| Compound | Symmetry | System | Theory | Remark | Result |
|---|---|---|---|---|---|
| Co3 on θ-TaN(0001) terminated by a full NH layer in place of the next N | - | unreacted with the surface | RPBE | the same calculation in r2SCAN+rVV10 missed its lab check; an idealized termination | energy of the heaped or upright form less the flat-lying form 1.28 eV |
| gaseous GeH(OMe) | - | name: hydrido(methoxo)germanium | ωB97M-V//ωB97X-D3(BJ) | - | Ge 4p share of the orbital emptied by vertical ionization 48 %; H 1s share of the orbital emptied by vertical ionization 24 %; Ge 4s share of the orbital emptied by vertical ionization 20 %; root-mean-square radius of the orbital emptied by vertical ionization 1.7 Å |
| MoF6 on clean Cu2O(111) | - | associative (non-dissociative) adsorption at 0.81 nm⁻² | r2SCAN+rVV10 | partly dissociated, with a bond stretched by over 18%; the gap nearly closes, so it's sensitive to the cell and method; distant slab atoms move, so it may depend on the cell's size; the surface is metastable, as it has a lower form | deformation energy of the surface 1.26 eV; deformation energy of the adsorbate 5.59 eV; interaction energy of the deformed adsorbate and surface -9.13 eV; nonlocal dispersion term of the adsorption energy -0.40 eV |
| amorphous InGaZnO4 (cooled at 270 K/ps) | - | Ga atom (bonded to 4 O; 3.47 Å from the defect) at an O vacancy holding one H (charge -1; as H on metal; the missing O was bonded to 1 In and 3 Zn; nearest metals In at 1.6 Å, In at 1.8 Å, Zn at 2.0 Å, Zn at 3.6 Å and In at 3.9 Å) | r2SCAN meta-GGA | not checked against measurements; a learned potential made the glass; metals trap two of the electrons, and in HSE06 such forms are almost never as stable as charge +1; includes a lasting rearrangement of the glass; without the cell's charged background, about 0.2 eV higher per unit of positive charge; with the core hole its sign may differ | initial-state Ga 1s binding-energy shift (relative to its element's mean in the defect-free film) 0.18 eV; initial-state Ga 1s binding-energy shift (relative to the same atom without the defect) 0.05 eV |
| α-aluminum oxide | - | Va_O defect, charge -1, spin 1/2, about C1 symmetry, nucleus: Al with 5 O at 1.89 to 2.04 Å, with the most spin | DD-PBE0 on HSE06 geometries | this charge is never the stable one; the isotropic part lacks core polarization | isotropic ²⁷Al hyperfine coupling a 730 MHz; axial ²⁷Al hyperfine coupling b (A∥ = a + 2b) 22.4 MHz |
| an isolated pair of neutral Y and Re atoms | - | lowest electronic state found | scalar-relativistic r2SCAN | - | highest occupied orbital energy (1.4 Å apart) -3.86 eV; highest occupied orbital energy (1.5 Å apart) -3.32 eV; highest occupied orbital energy (1.6 Å apart) -2.95 eV; highest occupied orbital energy (1.8 Å apart) -3.59 eV; highest occupied orbital energy (2 Å apart) -3.50 eV; highest occupied orbital energy (2.2 Å apart) -3.27 eV |
| freestanding Hf0.5Zr0.5O2 membrane with (001) faces and 8 cation layers, derived from the polar oIII polymorph (Pca2_1) | - | clean slab, c as the polar axis, Hf layers alternating with Zr layers, sides named by the initial, as-cut polarization | r2SCAN+rVV10 | not checked against measurements; the film left that phase as it relaxed, and what it became depends on the search | mean bond length in cation layer 1 (counted from the polarization's positive face) 2.043 Å; mean bond length in cation layer 2 (counted from the polarization's positive face) 2.099 Å; mean bond length in cation layer 3 (counted from the polarization's positive face) 2.127 Å; mean bond length in cation layer 4 (counted from the polarization's positive face) 2.130 Å; mean bond length in cation layer 5 (counted from the polarization's positive face) 2.130 Å; mean bond length in cation layer 6 (counted from the polarization's positive face) 2.127 Å |
| near-interfacial V_O in an amorphous HfO2/SiO2 bilayer, both layers amorphous | - | 1.2 Å into the amorphous HfO2 from interface 1, total charge +2, reaction: H in the O vacancy + H on a nearby anion → the vacancy + H2 | r2SCAN meta-GGA | one path at one site in one model; an end point may not be fully relaxed; may include a change elsewhere in the stack; not checked against measurements | reverse barrier 0.84 eV |
| Ir(111) at a terrace loading of 1.0 F/nm² | - | etch step *IrF2 + *F → IrF3(g) (the Ir is an adatom, and takes F from the terrace), surface unit cell of 1.02 nm² | transition-state theory on r2SCAN+rVV10 | not checked against measurements; a higher saddle may lie on the way; the products lie above the transition state; the saddle may be that of another motion | log10 of the rate constant of crossing the barrier in s⁻¹ (25 °C) 10.3; log10 of the rate constant of crossing the barrier in s⁻¹ (250 °C) 11.2; log10 of the rate constant of crossing the barrier in s⁻¹ (600 °C) 11.7 |
| surface decomposition of AlH2Cl* to AlHCl* + H* on the Al termination of RuAl(100) | - | - | harmonic transition-state theory on r2SCAN+rVV10//rev-vdW-DF2 | the same calculation in rev-vdW-DF2 missed its lab check on barriers | log10 of the forward rate constant in s⁻¹ (200 °C) 0.2; log10 of the forward rate constant in s⁻¹ (300 °C) 2.5; log10 of the forward rate constant in s⁻¹ (400 °C) 4.1; log10 of the backward rate constant in s⁻¹ (300 °C, per site at unit coverages) 10.0; log10 of the reaction probability per collision from the gas (300 °C) 0.0 |
| single Ni adatom on free-standing graphene with a divacancy whose reconstruction gives three five-membered and three seven-membered rings | - | where the atom settles on the sheet | r2SCAN+rVV10 | - | Bader charge of Ni 0.56 e; Hirshfeld moment of Ni 0.64 μB; net spin moment 0.99 μB; shortest Ni-C distance 1.89 Å |
| the gas-phase ion-pair formation e⁻ + AuCl(NH3) → AuCl⁻ + NH3⁺ + e⁻ | - | - | ωB97M-V//ωB97X-D3(BJ) | not checked against measurements | thermochemical threshold energy at 0 K 10.01 eV |
| the gas-phase dissociative electron attachment e⁻ + NiCl2(AsH3) → NiCl(AsH3)⁻ (rearranged) + Cl | - | - | r2SCAN-D4//ωB97X-D3(BJ) | not checked against measurements | thermochemical threshold energy at 0 K 1.37 eV |
| bare wurtzite ZnO(10-10) | - | reaction Zn* + In(CH3)3(g) → [1 In in Zn's place, with 1 CH3 adsorbed]* + Zn(CH3)2(g) at a top Zn atom (originally bonded to 3 O), 1.34 nm² cell | ωB97M-V//r2SCAN+rVV10 | not checked against measurements | reaction energy of the conversion -0.93 eV |
| ordered Ge0.25Si0.75 | No. 115 | C_Ge defect, ordered alloy | HSE06 hybrid DFT | - | distance from the C atom to its nearest neighbour, Si (charge 0) 2.01 Å; displacement of the C atom from the lattice site (charge 0) 0.01 Å |
| silicon carbide | No. 186 | stacking fault (3,2) on (0001), 4H, Zhdanov sequence along the outward normal of the Si face | r2SCAN meta-GGA | - | expansion normal to the fault -0.004 Å; step in an electron's potential energy across the fault (going towards the cation face) -0.063 eV |
| diamond cubic Si | Fd-3m | N on Si's site next to a vacancy of Si, in the lowest form on its migration path | DFT (PBEsol) | the same calculation in r2SCAN missed its lab check | relaxation volume (charge -1, Fermi level at the valence band top) -36.8 Å³; relaxation volume (charge -1, Fermi level at the conduction band bottom) -33.7 Å³ |
| amorphous In-Ga oxide (In:Ga = 1:5) | - | O atom (neighbours Ga at 1.89 Å (which has 4 O), Ga at 1.92 Å (4 O), In at 2.25 Å (5 O), In at 2.53 Å (5 O); 2.51 Å from the defect) at an O vacancy (charge +2; the missing O was bonded to 1 In and 3 Ga; nearest metals In at 2.0 Å, Ga at 2.2 Å, Ga at 2.4 Å, Ga at 2.8 Å and Ga at 3.3 Å) | LAK ΔSCF on r2SCAN geometries | not checked against measurements; a learned potential made the glass; includes a lasting rearrangement of the glass; without the cell's charged background, about 0.2 eV higher per unit of positive charge | core-level O 1s binding-energy shift (relative to its element's mean in the defect-free film) 0.70 eV |
| pristine Ru(0001) | - | reaction triazole → C2H2N3* + H* (by C-H scission; triazole = 1,2,4-triazole), 1.01 nm² surface unit cell | rev-vdW-DF2//r2SCAN+rVV10 | r2SCAN+rVV10 missed its lab check on barriers | activation barrier (from the adsorbed state) 0.25 eV; transition-state energy (relative to the separated reactants) -1.04 eV |
| formation of the CFI⁺/CF2⁻ ion pair in electron collisions with free C2F3I molecules | - | parent molecule: trifluoroiodoethylene | CCSD(T)//ωB97X-D3(BJ) | not checked against measurements | thermochemical threshold energy at 0 K 12.83 eV |
| second intermediate that forms as water, with the help of H3PO4, splits the Si–N bond of the silicon nitride model cluster Si(OH)2F-NHSiH3 in aqueous solution | - | 3 further explicit waters, etchant at 1 mol/L, associative path; at this point: adduct | B3LYP-D4/C-PCM | - | Si-N distance (bond to the leaving group) 1.851 Å |
| zero-bias junction of w-AlN(0001) with Ti-terminated TiN(111) on both sides | - | tFE = 16 cation layers, B1-TiN strained to the FE lattice, abrupt monodomain model, layer 1 at the interface P points away from | r2SCAN+rVV10 | not checked against measurements | out-of-plane polar cation-anion offset in cation plane 7 0.59 Å; out-of-plane polar cation-anion offset in cation plane 8 0.59 Å; out-of-plane polar cation-anion offset in cation plane 9 0.59 Å; out-of-plane polar cation-anion offset in cation plane 10 0.59 Å; out-of-plane polar cation-anion offset in cation plane 11 0.59 Å; out-of-plane polar cation-anion offset in cation plane 12 0.59 Å |
| Al_Hf in free-standing monolayer 1T-HfS2 | - | - | HSE06 hybrid DFT | the defect holds the carrier little better than the perfect sheet does; such values missed their lab check | transition level above valence band (+2/+1) -0.36 eV; transition level below conduction band (+2/+1) 2.55 eV; transition level relative to the vacuum level (+2/+1) -7.42 eV |
| titanium nitride | No. 225 | (110)[1-10] shear with a fixed superimposed hydrostatic pressure of 4 GPa, other stresses relaxed to their hydrostatic values, stress and strain in excess of the hydrostatic preload | RPBE | - | true shear stress (at 1.4% shear strain) 3.24 GPa; true shear stress (at 3.5% shear strain) 7.89 GPa; true shear stress (at 7% shear strain) 15.1 GPa; true shear stress (at 10.5% shear strain) 21.5 GPa |
| Ge (Fd-3m) with Bi on 0.781% of the Ge sites (3.4×10²⁰ cm⁻³) | - | periodic array of neutral dopants, at the undoped r2SCAN lattice, no spin-orbit coupling, conduction band edge taken at L | r2SCAN meta-GGA | not checked against measurements; the sampled k-points may miss some valleys | Fermi level above the conduction band edge (undoped host with as many electrons in jellium) 0.291 eV |
| gaseous InMe(nPr)⁺ | - | singlet, cation of: methyl(propyl)indium | ωB97X-D3(BJ) | - | Hirshfeld charge on the In atom 0.88 e; Hirshfeld charge on the methyl ligand 0.01 e; Hirshfeld charge on the propyl ligand 0.11 e |
| a-ZrO2/a-Al2O3 stack | - | Zr atom (bonded to 1 H at 1.89 Å and 6 O at 2.08 to 2.33 Å; bonded to the added H; 1.6 Å into the amorphous ZrO2 from the interface) at interstitial H (charge -1; 0.3 Å into the amorphous ZrO2 from the interface) in a stack | PBEsol ΔSCF on HSE06 geometries | atoms' shifts narrowly missed their lab check; one small model of the interface | core-level Zr 3d binding-energy shift (relative to the same atom without the defect) -0.59 eV; initial-state part of the Zr 3d shift (relative to the same atom without the defect) -0.49 eV; final-state (screening) part of the Zr 3d shift (relative to the same atom without the defect) -0.10 eV |
| non-crystalline In–Ga–Zn oxide with [In]:[Ga]:[Zn] = 1:2:1 | - | O atom (bonded to 1 In, 1 Ga and 1 Zn; 3.84 Å from the defect) at interstitial H (charge -1; as a hydroxyl; nearest metals Ga at 2.5 Å, Ga at 2.6 Å, Ga at 2.9 Å, Ga at 3.0 Å and Zn at 3.2 Å) | HSE06 on r2SCAN geometries | such values missed their lab check; a learned potential made the glass; metals trap two of the electrons, and in HSE06 such forms are almost never as stable as charge +1 | quadrupole coupling C_Q of ¹⁷O 4.90 MHz |
| the gas-phase dissociation CH2FCl → CH2Cl + F | - | - | ωB97M-V//ωB97X-D3(BJ) | not checked against measurements | bond dissociation energy at 0 K 4.69 eV |
| amorphous In-Ga-Zn oxide (In:Ga:Zn = 2:2:1) | - | O atom (bonded to 2 In, 1 Ga and 1 Zn; 3.24 Å from the defect) at interstitial H (charge +1; as a hydroxyl; nearest metals Ga at 2.3 Å, Zn at 2.5 Å, Zn at 2.9 Å, In at 3.0 Å and In at 3.1 Å) | HSE06 on r2SCAN geometries | such values missed their lab check; a learned potential made the glass | quadrupole coupling C_Q of ¹⁷O 1.37 MHz |
| rutile-type TiO2 | - | pseudomorphic (111) layer, equibiaxial strain +0.5%, crystal symmetry C2/c | r2SCAN+rVV10 | not checked against measurements; its symmetry isn't settled | share of O in the valence band edge 0.96; share of Ti in the conduction band edge 0.96 |
| aluminum | No. 225 | under uniaxial strain perpendicular to (110), in-plane lattice parameters fixed | RPBE | past the first instability in r2SCAN | true tensile stress (at 54% tensile strain) 10.4 GPa; true tensile stress (at 57% tensile strain) 10.4 GPa; true tensile stress (at 60% tensile strain) 10.3 GPa; true tensile stress (at 63% tensile strain) 10.3 GPa; true tensile stress (at 66% tensile strain) 10.2 GPa; true tensile stress (at 69% tensile strain) 10.1 GPa |